First-principles data

Calculations on half-Heusler PtYSb with DFT-r2SCAN yield a max. thickness-shear k² of 1.4 %, a highest e31,f under substrate clamping of 0.41 C/m2 and a maximum harvesting FOM (e31,f)²/(ε_0ε_r) of 1.0 GPa.
With DFT-r2SCAN, we obtain for T′-CuPr₂O₄ (I4/mmm) (remark: 4f levels left out) an energy above the convex hull of 0.0 meV/atom, a ρ_calc of 6.92 g cm⁻³ and a total mag. moment w/o 4f contribution of 0.00 μB per formula unit.
Calculations on TiAl₄O₈ (C2/m) with DFT-r2SCAN yield a mass-specific heat capacity at 300 K of 0.759 J/g·K.
Calculations on BeP₂ (C2/c) with DFT-r2SCAN (remark: without LO-TO splitting) yield a highest-frequency Γ mode without LO–TO splitting of 665 cm⁻¹.
Calculations on FeInAs₂O₈ (I4̄m2) (for T = 300 K) with r2SCAN+U yield a cubic-to-harmonic force ratio in percent at classical thermal displacements of 14, a % of heat-carrying phonon scattering from 4ph processes of 10 and a percentage contribution of tunneling to thermal conductivity of 16.
Calculations on AuSiP (R3m) with DFT-r2SCAN yield a shortest Si–P bond length of 2.27 Å and a shortest Au–Si bond length of 2.33 Å.
Calculations on CB electrons in ZnCu₂O₄ (I4₁/amd) with HSE06 + SOC yield a thermoelectric power at 900 K and a carrier density of 1e+18 cm⁻³ of -797 μV K⁻¹, a thermoelectric power at 900 K and a carrier density of 1e+19 cm⁻³ of -599 μV K⁻¹, a thermoelectric power at 900 K and a carrier density of 1e+20 cm⁻³ of -401 μV K⁻¹ and a thermoelectric power at 900 K and a carrier density of 1e+21 cm⁻³ of -207 μV K⁻¹.
Calculations on AuAgBaSe₂ (Cmme) with HSE06 + SOC yield a thermopower of the undoped material at 600 K assuming DOS-proportional scattering of 657 μV K⁻¹ and a thermopower of the undoped material at 900 K assuming DOS-proportional scattering of 472 μV K⁻¹.
Calculations on alpha-CdP₂ with DFT-r2SCAN yield a thermal expansion contribution to the band gap temperature coefficient at 300 K of -0.01 meV/K, a band gap shift due to zero-point lattice expansion of -1 meV and an implicit (lattice dilation) shift of Eg at 300 K from its static-lattice value of -2 meV.
Calculations on K2Si4O9 (P63/m) with DFT-r2SCAN yield an average second-order on-site IFC of K atoms of 40 N/m, an average second-order on-site IFC of Si atoms of 692 N/m and an average second-order on-site IFC of O atoms of 364 N/m.
With r2SCAN + SOC, we obtain for holes in BaAu2SnSeS3 (P1) (remark: The undoped crystal's own electrons and holes change the coefficient by 10 μV/K or more up to 10¹⁸ per cm³ at 900 K, and the second set's often at heavier doping and lower temperature too. Those values hang on the gap, and on giving electrons and holes the same relaxation time. r2SCAN usually makes a gap too narrow. HSE06 gives these bands a gap of 1.42 eV) a thermoelectric power at 600 K and a carrier density of 1e+18 cm⁻³ of 536 μV K⁻¹, a thermoelectric power at 600 K and a carrier density of 1e+19 cm⁻³ of 339 μV K⁻¹, a thermoelectric power at 600 K and a carrier density of 1e+20 cm⁻³ of 155 μV K⁻¹ and a thermoelectric power at 600 K and a carrier density of 1e+21 cm⁻³ of 38 μV K⁻¹.
Calculations on positive charge carriers (holes) in Ga₂Te₂Se (Cc) with r2SCAN + SOC yield a max. power factor/τ (T = 300 K) of 4.6 ×10¹⁰ W/(m K² s), a max. power factor/τ (T = 600 K) of 14 ×10¹⁰ W/(m K² s) and a max. power factor/τ (T = 900 K) of 24 ×10¹⁰ W/(m K² s).